Computed values

crystal & symmetry & theory & result \\
\hline
orthorhombic LaMg2Rh & Cmcm & r2SCAN meta-GGA & V/N 23.1 Å³/atom \\
monoclinic BaSr2IrO6 & P21/c & r2SCAN meta-GGA & largest local spin moment inside an integration sphere 1.19 μ_B; ΔE (lowest non-altermagnetic order minus lowest altermagnetic order) -6.5 meV per magnetic atom \\